Compound	Functional	Remark	−ΔE_ads at the most stable site, relative to the free atom [eV]	ΔE at the most stable site, relative to an adatom on the defect-free sheet [eV]
one Y atom on free-standing graphene with a six-atom hole (one ring) whose 6 rim atoms are replaced by N	rev-vdW-DF2 on r2SCAN+rVV10 geometries	the same calculation in r2SCAN+rVV10 missed its lab check	8.66	-6.96